Calculated properties

| crystal | symmetry | functional | result |
|---|---|---|---|
| PtNi₂Co₂ | C2/m | r2SCAN meta-GGA | imaginary part of the interband dielectric function at 3 eV 14; imaginary part of the interband dielectric function at 5 eV 5.6 |
| GaY₄N₃ | P6₃/mmc | r2SCAN meta-GGA | imaginary part of the interband dielectric function at 0.5 eV 6.9; imaginary part of the interband dielectric function at 0.75 eV 8.9; imaginary part of the interband dielectric function at 1 eV 13; imaginary part of the interband dielectric function at 1.25 eV 23; imaginary part of the interband dielectric function at 1.5 eV 11; imaginary part of the interband dielectric function at 2 eV 6.1 |
| RhMgLaGe₂ | I4̄m2 | r2SCAN meta-GGA | imaginary part of the interband dielectric function at 3 eV 11; imaginary part of the interband dielectric function at 5 eV 11 |
| Be₁₃Sc | Fm3̄c | r2SCAN meta-GGA | imaginary part of the interband dielectric function at 3 eV 13; imaginary part of the interband dielectric function at 5 eV 9.5 |
| Pt₄Y₃Ge₄ | Immm | r2SCAN meta-GGA | imaginary part of the interband dielectric function at 3 eV 16; imaginary part of the interband dielectric function at 5 eV 8.6 |
| Sn₆SbTe₃S₂ | C2/m | r2SCAN+rVV10 | imaginary part of the interband dielectric function at 3 eV 16; imaginary part of the interband dielectric function at 5 eV 3.7 |
| ZnNi₃Sc₂ | P6₃/mmc | r2SCAN meta-GGA | imaginary part of the interband dielectric function at 0.5 eV 55; imaginary part of the interband dielectric function at 0.75 eV 47; imaginary part of the interband dielectric function at 1 eV 44; imaginary part of the interband dielectric function at 1.25 eV 36; imaginary part of the interband dielectric function at 1.5 eV 35; imaginary part of the interband dielectric function at 2 eV 23 |
| MgZrPd2Cu2Al2 | P-4m2 | r2SCAN meta-GGA | imaginary part of the interband dielectric function at 3 eV 13; imaginary part of the interband dielectric function at 5 eV 8.2 |
| Au₆Cu₅Sb | P2/m | r2SCAN meta-GGA | imaginary part of the interband dielectric function at 0.5 eV 146; imaginary part of the interband dielectric function at 0.75 eV 79; imaginary part of the interband dielectric function at 1 eV 46; imaginary part of the interband dielectric function at 1.25 eV 28; imaginary part of the interband dielectric function at 1.5 eV 17; imaginary part of the interband dielectric function at 2 eV 12 |
| GaCrMoC | P6̄m2 | r2SCAN meta-GGA | imaginary part of the interband dielectric function at 3 eV 16; imaginary part of the interband dielectric function at 5 eV 13 |
| ScPt6Cu5 | P2/m | r2SCAN meta-GGA | imaginary part of the interband dielectric function at 3 eV 15; imaginary part of the interband dielectric function at 5 eV 7.0 |
| Pt₄Rh₂W | C2/m | r2SCAN meta-GGA | imaginary part of the interband dielectric function at 0.5 eV 145; imaginary part of the interband dielectric function at 0.75 eV 100; imaginary part of the interband dielectric function at 1 eV 83; imaginary part of the interband dielectric function at 1.25 eV 67; imaginary part of the interband dielectric function at 1.5 eV 49; imaginary part of the interband dielectric function at 2 eV 42 |